ordered Ge0.2Si0.8C (I-4m2, no. 119) was studied in GGA-PBE, where its hole conductivity effective mass (directional harmonic mean) equals 0.471 m_0.
Ta (Im-3m) was studied in GGA-PBEsol, where its mean density of states in a window of roughly ±0.2 eV centred on EF equals 1.305 states/eV per atom and its mean magnitude of the group velocity on the Fermi surface equals 6.148 10⁵ m/s.